First-principles data

ZnLaPO (R3̄m, No. 166) was studied in PBEsol, where its ΔEf equals -1.92 eV/atom.
Within PBEsol, MoZr₃CN₃ (Amm2, No. 38) is found to have a ΔEf of -1.33 eV/atom.
Within LDA, GaAgCdSe₂S (P1, No. 1) (remark: doubtful: it includes the strain energy of another functional's geometry) is found to have a ΔEf of -0.46 eV/atom.
VZn3 (Cmcm) was studied in TM (remark: doubtful: it includes the strain energy of another functional's geometry), where its ΔEf equals 0.03 eV/atom.
Within LDA, Zn₃Hg₂Cd₂Te₇ (R3m, No. 160) (remark: doubtful: it includes the strain energy of another functional's geometry) is found to have a ΔEf of -0.15 eV/atom.
Within SevenNet-l3i5 (machine-learned potential), AlGa₂Zr (I4̄m2, No. 119) is found to have a ΔEf of -0.52 eV/atom.
Within MACE-MPA-0 (machine-learned potential), Cu₃C (R3̄c, No. 167) is found to have a ΔEf of 0.55 eV/atom.
MgGe2O5 (Cmcm) was studied in PBEsol, where its ΔEf equals -1.97 eV/atom.
PbTi₁₀Si (C2/m, No. 12) was studied in PET-OMAD-S (machine-learned potential), where its ΔEf equals -0.18 eV/atom.
NiPt2Zn (P4/mmm) was studied in LDA (remark: doubtful: it includes the strain energy of another functional's geometry), where its ΔEf equals -0.30 eV/atom.
Within HSE06, CdInMn (Pmmm, No. 47) is found to have a ΔEf of 0.05 eV/atom.
magnesium hexafluorostannate (P312, No. 149) was studied in PET-MAD-S 1.6 (machine-learned potential), where its ΔEf equals -3.17 eV/atom.
Within r²SCAN+rVV10, Ga₂Ti₂La (I4/mmm, No. 139) is found to have a ΔEf of -0.47 eV/atom.
Within PBEsol, TiRhGa (P63/mmc) is found to have a ΔEf of -0.77 eV/atom.
Within r²SCAN, ZnMgRb₂STe₂ (Cm, No. 8) is found to have a ΔEf of -1.17 eV/atom.
ZnMgSi₂Sb₄ (I4̄, No. 82) was studied in r²SCAN, where its ΔEf equals -0.06 eV/atom.
Within vdW-DF2, NiAu2Cu (Pmmm) is found to have a ΔEf of 0.03 eV/atom.
Within PET-MAD-S 1.6+D3(BJ) (machine-learned potential), Sc₂SrS₄ (I422, No. 97) is found to have a ΔEf of -2.13 eV/atom.
Within r²SCAN, BiCdO₂Cl (P2₁/m, No. 11) is found to have a ΔEf of -1.38 eV/atom.
tetragonal silicon(IV) sulfide was studied in SCAN+rVV10, where its ΔEf equals -0.81 eV/atom. As measured, SiS2 (Ibam) has a formation enthalpy of -250.6 kJ/mol (298 K).
Within PET-OMAD-S (machine-learned potential), TiV₄C₄ (I4/m, No. 87) is found to have a ΔEf of -0.69 eV/atom.
Ag₄KCsRb₂Se₄ (C2/m, No. 12) was studied in LDA, where its ΔEf equals -0.67 eV/atom.
Within r²SCAN, PtMgLiAs (F4̄3m, No. 216) is found to have a ΔEf of -0.64 eV/atom.
Within BEEF-vdW, AgLiLa₄Mg₆ (Fmm2, No. 42) is found to have a ΔEf of -0.11 eV/atom.